Simulation summary

Q: What does ωB97M-V//r2SCAN+rVV10 give for the etch step (*O)3Si(OH) + H2O(g) → (*O)2Si(OH)2 + *OH (H2O breaking the Si-O back bond) on hydroxylated α-cristobalite SiO2(101) with 4.9 single silanols per nm² (simulation cell with a 1.63 nm² cross-section parallel to the surface) (remark: not checked against measurements)?
A: The energy of adsorption before the reaction step (negative if bound) is -0.66 eV, the reaction energy relative to the separated reactants is 0.38 eV and the lowest reaction energy found among the sites, separated reactants to product is -0.12 eV.

Q: What does HSE06-D3(BJ)//r2SCAN+rVV10 give for the reaction Ge2H6(g) → GeH3* + GeH3* (dissociative adsorption) at the two atoms of one dimer (bare Si and bare Si) on hydrogen-passivated (2×1) reconstruction of the silicon (001) surface, outside the reaction site (cell cross-section 2.36 nm² parallel to the surface) (remark: not checked against measurements)?
A: The energy of adsorption before reaction, with negative values for bound states is -0.72 eV and the reaction energy from separated reactants to product is -2.89 eV.

Task: estimate the HSE06-D3(BJ)//r2SCAN+rVV10 with a CCSD(T) cluster correction result for the etch step (*Ge)2(*SiH)GeH + CH3(g) → (*Ge)2(*SiH)Ge• + CH4(g) (CH3• taking H) on Si0.5Ge0.5(100)-(2×1) surface, each dimer atom capped by one H (simulation cell with a 1.22 nm² cross-section parallel to the surface) (remark: not checked against measurements; one random arrangement of the alloy).
Answer: energy of adsorption before the reaction step (negative if bound) -0.09 eV, ΔE (separated reactants → separated products) -1.53 eV, ΔE_rxn (separated reactants → adsorbed products, before desorption) -1.69 eV and ΔE_des of the gaseous product 0.16 eV